DFT results

Q: What does PBEsol on HSE06 geometries give for the model's 2 P atoms bonded to three In in the InP in a stack of HfO2 on the In-terminated (001) face of InP (remark: atoms' shifts narrowly missed their lab check; one small model of the interface)?
A: The average initial-state P 2p core-level shift relative to the mean binding energy inside the InP is -0.24 eV, the minimum phosphorus 2p binding energy shift excluding final-state effects, measured from the average line inside the InP is -0.39 eV and the P 2p core-level BE shift (initial state, highest value, relative to the mean inside the InP) is -0.09 eV.

Q: What does PBEsol on HSE06 geometries give for the model's 16 P atoms bonded to three Ga and one In in the In0.5Ga0.5P in a stack of pseudomorphic In0.5Ga0.5P on GaAs(001) (remark: atoms' shifts narrowly missed their lab check; one small model of the interface; the alloy is an ordered stand-in)?
A: The average initial-state P 2p core-level shift relative to the mean binding energy inside the In0.5Ga0.5P is 0.09 eV, the minimum phosphorus 2p binding energy shift excluding final-state effects, measured from the average line inside the In0.5Ga0.5P is 0.09 eV and the P 2p core-level BE shift (initial state, highest value, relative to the mean inside the In0.5Ga0.5P) is 0.09 eV.